First-principles data

Compound, Symmetry, System, Method, Remark, Result
Zr₃IrGa₅, "P6̄2m, No. 189", -, r2SCAN+SOC, doubtful: it includes the strain energy of another functional's geometry, formation energy -0.7 eV per atom
MgRuRhSi, "F4̄3m, No. 216", "substitutional tin on the silicon site (Sn_Si), substitution level 1/8", DFT-r2SCAN, -, lattice constant a 5.986 Å; mean distance from the doped site to its 8 nearest neighbours 2.668 Å; change in volume per atom 2.303 %
TaS₅, "P2₁/m, No. 11", -, r2SCAN+D3(BJ), -, volume 21 Å³ per atom
Ni₂AuSn₄, "R3̄m, No. 166", -, r2SCAN+rVV10, -, formation energy -0.2 eV per atom
Na₆OTe₂, "P3̄m1, No. 164", -, RS-DDH, -, computed widest gap near the Fermi level 2.780 eV; computed gap between filled and empty levels 2.780 eV
TlAlMo₂O₈, "P3̄m1, No. 164", -, DFT-r2SCAN, -, volume 16 Å³ per atom
TaVSi₂As₂, "P4mm, No. 99", "neutral tantalum antisite on the arsenic site (Ta_As) (next to 4 As, 4 Ta and 1 V), 24-atom supercell", MS-PBEl, -, density of states within about 0.4 eV of the Fermi level 0.311 states/eV per atom
Ge₃Bi₂Te₆, "P1, No. 1", -, v2-sregTM, -, density of states within about 0.4 eV of the Fermi level 0.257 states/eV per atom
MgGa₂SnO₆, "P3̄m1, No. 164", "neutral tin vacancy (V_Sn), 40-atom supercell, elemental reference states", DFT-r2SCAN, -, formation energy 10.3 eV
In3GaSb3As, Pm, -, HISS+SOC, -, computed band gap 0.4 eV
Ti₂VB₂, "P4/mbm, No. 127", "neutral helium interstitial (Heᵢ), 30-atom supercell, elemental reference states", DFT (LDA), doubtful: it includes the strain energy of another functional's geometry, formation energy 2.3 eV
La₄In₂O, "I4/mmm, No. 139", "(100) slab, 4.9-Å-thick slab", DFT-PBEsol, -, surface energy 0.8 J/m²
TiSnPt₂Se₈, "C2/m, No. 12", "neutral selenium vacancy (V_Se) (site 4 of 4), 24-atom supercell, elemental reference states", r2SCAN+rVV10, -, formation energy 1.4 eV
CuNi3Sn2Sb, Cm, "(010) surface, 6.0 Å film", DFT-HSE06, doubtful: it includes the strain energy of another functional's geometry, surface energy 1.3 J/m²
Zr3RuFe2, P4/mmm, "(101) surface, 9.0 Å film", DFT-HSE06, -, net magnetic moment 0.4 μB per atom
Ca₄Cu₃Al, "Pmm2, No. 25", "neutral calcium vacancy (V_Ca) (next to 7 Cu), 32-atom supercell", HLE17, -, density of states within about 0.4 eV of the Fermi level 0.689 states/eV per atom